First-principles data

OH-covered monoclinic HfO$_{2}$($\bar{1}$11) (2.3 terminal OH nm⁻², 2.3 bridging OH nm⁻²), band of the Zr-O stretch of OH bonded to Hf and Zr (mixed with the bend of OH bonded to Hf and Zr; one mode per cell) at the reacting site after the step O-H* + ZrCl4 → O-ZrCl3* + HCl, 1.3 nm² cell | rev-vdW-DF2 (remark: not checked against measurements; the product may have lower forms; less sure, as it couples to atoms that were held) | integrated IR absorption intensity per cell, polarised along the surface normal: 0.1 km/mol
gallium zinc oxide (amorphous, 2 Ga per 1 Zn), O atom (bonded to 3 Ga and 1 Zn; 3.24 Å from the defect) at an O vacancy (charge +2; the missing O was bonded to 2 Ga and 1 Zn; nearest metals Zn at 2.4 Å, Ga at 2.5 Å, Ga at 2.8 Å, Ga at 2.9 Å and Zn at 3.3 Å) | r²SCAN (remark: such values missed their lab check; a learned potential made the glass) | ¹⁷O quadrupole coupling constant (C_Q): 4.09 MHz | quadrupolar asymmetry parameter η$_{Q}$: 0.32
diffusion of the Ta vacancy along the Σ7 (21-30) twin boundary in WC-type TaN | GGA-PBEsol (remark: not checked against measurements) | [0001] migration barrier: 1.23 eV | [4$\bar{5}$10] migration barrier: 4.23 eV | minimum migration barrier over directions, relative to the bulk value: -0.65 eV | migration barrier in the easiest direction minus the bulk's, plus the segregation energy: -0.49 eV
monoclinic Hf$_{0.5}$Zr$_{0.5}$O$_{2}$, space group P21/c, with Mg on 6.25% and W on 6.25% of cation sites, stress-free, one quasi-random Hf14Zr14Mg2W2O64 cell | r²SCAN (remark: not checked against measurements) | ΔE vs. Pca2_1: -48.6 meV per formula unit